* Al5PAs4 (space group R3m): r²SCAN (remark: without LO-TO splitting) top optical phonon 445 cm⁻¹
* Na₂SCl₄IBr (space group I4): HSE06 calculated band gap 2.78 eV
* η-manganese(II) nitride, -1.6% uniaxial strain along [001]: r²SCAN volume 10.5 Å³ per atom
* MgCd₂Se₂Te (space group Cm), on the lattice of MgZn2Se2Te: r2SCAN0 calculated smallest direct gap 3.233 eV
* CuAuSn (space group F-43m), on the lattice of CuInSn: BLYP density of states within about 0.2 eV of the Fermi level 0.376 states/eV per atom, mean Fermi velocity 11.14 10⁵ m/s
* ZrAlZn (space group I4mm): PET-MAD-S 1.6 (machine-learned potential) volume 17.4 Å³ per atom
* CaLaAlGaSi₂ (space group C2/m): GGA-PBEsol bulk modulus 68 GPa
* CrRh (space group Pmma): SevenNet-l3i5 (machine-learned potential) lowest optical phonon at the zone centre (negative if imaginary) 79.64 cm⁻¹